Simulation summary

Within r²SCAN + spin-orbit coupling, CdAl4S7 (space group Pmn2_1) is found to have a valence spin splitting of 0.00 meV and a conduction spin splitting of 0.00 meV.

Within r²SCAN + spin-orbit coupling, YWB4 (space group Pbam) is found to have a valence spin splitting of 0.00 meV, a valence spin splitting coefficient α of 0.00 eV Å, a conduction spin splitting of 0.00 meV and a conduction spin splitting coefficient α of 0.00 eV Å.

Within r²SCAN + spin-orbit coupling, C15H21NO3 (space group P2_1) is found to have a valence spin splitting of 0.00 meV and a conduction spin splitting of 0.00 meV.

Within r²SCAN + spin-orbit coupling, Mg(H2PO2)2·6H2O (space group P4_2/nmc) is found to have a valence spin splitting of 0.00 meV, a valence spin splitting coefficient α of 0.00 eV Å, a conduction spin splitting of 0.00 meV and a conduction spin splitting coefficient α of 0.00 eV Å.